We ran hybrid DFT (HSE06) on CsHgKPb (space group Ama2) and found that its theoretical E_g (direct) is 0.809 eV.

When Cl2FSn (space group I4/mmm) (with the lattice vectors of PbCl2F) is calculated with DFT (PBEsol), the theoretical E_g (direct) is 1.836 eV.

We ran HSE06+D3 on C13H10N4O5 (space group C2) (-3% (010) biaxial strain) and found that its theoretical E_g (direct) is 3.006 eV, its strain energy per atom is 2.670 meV atom⁻¹ and its ⟨σ_∥⟩ (tension positive) is -1.257 GPa.

When Hg2MgTe6Zn3 (space group Pmm2) is calculated with hybrid DFT (HSE06), the theoretical E_g (direct) is 1.313 eV and the m_h* (harmonic average over directions) is 0.246 mₑ.

We ran mBEEF on CdKMg3P3 (space group Pmm2) and found that its theoretical E_g (direct) is 2.050 eV.

When BaNiO3 (space group P6_3mc) is calculated with hybrid DFT (HSE06), the theoretical E_g (direct) is 3.179 eV.

When β-Li3N (shear strain of +4.5% between the [11-20] and [1-100] directions) is calculated with RS-DDH, the theoretical E_g (direct) is 3.618 eV.

We ran r2SCAN0 on Ag2MgS4Sn (space group P-42m) and found that its theoretical E_g (direct) is 2.489 eV.

When Zr2Pd2InP (space group I-42d) is calculated with hybrid DFT (HSE06), the theoretical E_g (direct) is 0.726 eV and the median optical transition energy is 2.852 eV.

When cubic O3SrTi (+1.2% (111) biaxial strain) is calculated with evGW@r2SCAN, the theoretical E_g (direct) is 4.483 eV. Experimentally, unstrained O3SrTi (cubic perovskite, Pm-3m) has a smallest direct gap of 3.75 eV (Γ-Γ).

When Ag2Ba2S2Se (space group C2/m) is calculated with vdW-DF-cx, the theoretical E_g (direct) is 1.196 eV.

We ran r2SCANh on BaBrSe (space group Immm) (with the lattice vectors of BaSBr) and found that its theoretical E_g (direct) is 2.747 eV.

When Al2InAs3 (space group Cmc21) is calculated with sX-LDA, the theoretical E_g (direct) is 1.628 eV.

We ran hybrid DFT (HSE06) on CsKLaBiTe4 (space group P2/m) and found that its theoretical E_g (direct) is 2.165 eV and its m_h* (harmonic average over directions) is 0.545 mₑ.

We ran GW (G₀W₀@PBE) on Ba2Cl2PTl (space group P-6m2) (+1.5% (0001) biaxial strain) and found that its theoretical E_g (direct) is 1.363 eV.

We ran PBEsol0 on Ca2Sb2SeSr2 (space group I4/mmm) and found that its theoretical E_g (direct) is 2.082 eV.